First-principles data

orthorhombic As2Ca3Pt (Pnma)
functional: DFT (r2SCAN)
net magnetic moment μ: 0.00 μB per atom

monoclinic P3Sc2Y2Zr (C2/m)
functional: r²SCAN+rVV10
remark: the magnetic order is undecided
net magnetic moment μ: 0.00 μB per atom

rhombohedral Cr2GeNiO6 (R3)
functional: r²SCAN+U
elastic shear modulus: 118 GPa
tensile modulus: 302 GPa

triclinic K9Mo5O24ReSr (P1)
functional: hybrid DFT (HSE06)
calculated energy band gap: 4.95 eV

triclinic Ag4O5Ru (P-1)
functional: DFT (r2SCAN)
magnetic energy difference ΔE = E_other − E_FM (lowest-energy other order): -43 meV per magnetic atom

Y3ScP4 (R-3m)
functional: r²SCANh
volume: 21.8 A^3/atom

orthorhombic ordered GeSe0.5S0.5 (Pmc21)
functional: rev-vdW-DF2
crystal density: 4.78 g/cm^3
energy relative to competing phases: 9 meV atom⁻¹

monoclinic BO6PdTa (P2/c)
functional: DFT (r2SCAN)
net magnetic moment μ: 0.00 μB per atom

trigonal BaBiIn2Sb (P-3m1)
functional: r²SCAN+rVV10
formation enthalpy: -0.59 eV per atom

Na2FeOsO6 (P21/c)
functional: r²SCAN+U
crystal density: 5.94 g/cm^3
energy relative to competing phases: 7 meV atom⁻¹
electronic density of states at the Fermi level N(E_F): 0.23 per eV per atom

trigonal BiSi3Sn3 (P3)
functional: DFT (r2SCAN)
formation enthalpy: 0.07 eV per atom

orthorhombic Bi4ScSi (Cmcm)
functional: r²SCAN+rVV10
formation enthalpy: -0.16 eV per atom

MgGa2GeN4 (Pc)
functional: DFT (r2SCAN)
calculated energy band gap: 2.57 eV

rhombohedral AlSi3 (R3m)
functional: DFT (r2SCAN)
calculated energy band gap: 0.00 eV

monoclinic La6O10 (C2/m)
functional: DFT (r2SCAN)
formation enthalpy: -3.48 eV per atom

tetragonal NiO6SiY2 (I-42d)
functional: r²SCAN+U
crystal density: 5.00 g/cm^3
energy relative to competing phases: 107 meV atom⁻¹